First-principles data

With PBEsol, we obtain for oxygen incorporated on the fluorine sublattice (O$_\text{F}$) in rock-salt NaF (1 in 16) a total spin magnetic moment of the cell of 0.999 μ_B.
With PBE, we obtain for vanadium incorporated on the tungsten sublattice (site 3 of 3) in W$_{3}$MoO$_{12}$ in P4 (1 in 6) (remark: doubtful: the moment doesn't fit the electron count, so bands are partly filled on this k-mesh) a total spin magnetic moment of the cell of 0.556 μ_B and a highest spin moment of any atom of 0.083 μ_B.